DFT results

| Formula | System | Method | Remark | Result |
|---|---|---|---|---|
| antiparallel bilayer of GaSe-type AlSe on SnS2 in AbC CbbC stacking | stacking order: bottom → top, anions: uppercase, in-plane lattices: strained to match | optB86b-vdW | not checked against measurements; sensitive to the choice of valence shells | energy relative to AbC AccA stacking 75.32 meV per unit cell; interlayer spacing d (between the facing atomic planes) 3.746 angstrom |
| a bilayer of GaSe-type Ga2SSe (S-Ga-Ga-Se from the bottom) on PtSe2 in AbC BaaB stacking | sites lettered from the bottom, anions in capitals, strained to a common lattice | LDA | not checked against measurements | energy relative to AbC AccA stacking -4.32 meV per unit cell; interlayer spacing d (between the facing atomic planes) 2.891 angstrom; Δφ (electrostatic potential in vacuum, above minus below) 277.0 mV; interlayer shear frequency ω_S in the rigid-layer model 17.3 cm⁻¹; interlayer breathing mode of rigid layers 27.4 cm⁻¹ |
| bilayer of GaSe-type GaInSe2 (Se-In-Ga-Se from the bottom) on ZrSe2 with its upper layer shifted 1/6 of the cell's long diagonal from AbC CbbC stacking | bottom-to-top lettering, capital letters mark anions, one common strained lattice for all layers, AbC AccA registry at 1/3 | r²SCAN+rVV10 | not checked against measurements | energy relative to AbC AccA stacking 47.55 meV per unit cell; interlayer spacing d (between the facing atomic planes) 3.486 angstrom; Δφ (electrostatic potential in vacuum, above minus below) 360.1 mV |